Computed values

Task: estimate the MACE-MPA-0 (machine-learned potential) result for rhombohedral HgZnSSe (#160).
Answer: second-order elastic constant C44 16.07 GPa, VRH Poisson's ratio 0.337, aggregate compressional wave velocity V_P 3.555 km s⁻¹, polycrystalline shear wave velocity 1.762 km s⁻¹ and elastic-constant Debye temperature T_D 200.5 K

Task: estimate the GGA-PBEsol result for B2 ScAl (#221).
Answer: second-order elastic constant C44 96.78 GPa and VRH Poisson's ratio 0.272

Task: estimate the PET-OMAD-S (machine-learned potential) result for rhombohedral B5P3N2 (#160).
Answer: second-order elastic constant C44 159.9 GPa, VRH Poisson's ratio 0.200, theoretical Vickers hardness (H_v, empirical model) 22.90 GPa, aggregate compressional wave velocity V_P 11.37 km s⁻¹, polycrystalline shear wave velocity 6.965 km s⁻¹ and elastic-constant Debye temperature T_D 1089 K

Task: estimate the GGA-PBE result for trigonal Ga2BAs3 (#156).
Answer: second-order elastic constant C44 45.45 GPa, VRH Poisson's ratio 0.227, theoretical Vickers hardness (H_v, empirical model) 7.384 GPa, aggregate compressional wave velocity V_P 5.216 km s⁻¹, polycrystalline shear wave velocity 3.101 km s⁻¹ and elastic-constant Debye temperature T_D 374.1 K

Task: estimate the MACE-MPA-0 (machine-learned potential) result for hexagonal Co4GeSn (#187).
Answer: second-order elastic constant C44 21.52 GPa

Q: What does SevenNet-l3i5 (machine-learned potential) give for tetragonal WCrCuAl5 (#123)?
A: The second-order elastic constant C44 is 58.14 GPa.

Q: What does SevenNet-l3i5 (machine-learned potential) give for tetragonal CaCdMo2O8 (#82)?
A: The second-order elastic constant C44 is 16.72 GPa, the VRH Poisson's ratio is 0.371, the aggregate compressional wave velocity V_P is 4.745 km s⁻¹, the polycrystalline shear wave velocity is 2.147 km s⁻¹ and the elastic-constant Debye temperature T_D is 303.9 K.

Q: What does rev-vdW-DF2 give for B2NP (P-6m2)?
A: The second-order elastic constant C44 is 8.34 GPa.

Task: estimate the GGA-PBE result for NbAs (I41md).
Answer: second-order elastic constant C44 80.21 GPa

Task: estimate the PET-OMat-S+D3(BJ) (machine-learned potential) result for matlockite-type lanthanum oxyiodide (remark: doubtful: it relaxed to a cell whose proportions differ from the given one's by over 8%).
Answer: second-order elastic constant C44 13.33 GPa and VRH Poisson's ratio 0.218

Q: What does PET-OMat-S (machine-learned potential) give for rhombohedral AgNiAsI (#160)?
A: The second-order elastic constant C44 is 7.38 GPa, the VRH Poisson's ratio is 0.390, the aggregate compressional wave velocity V_P is 3.277 km s⁻¹, the polycrystalline shear wave velocity is 1.393 km s⁻¹ and the elastic-constant Debye temperature T_D is 166.5 K.

Task: estimate the PET-OMat-S (machine-learned potential) result for tetragonal CoCu2In (#99).
Answer: second-order elastic constant C44 66.70 GPa and VRH Poisson's ratio 0.389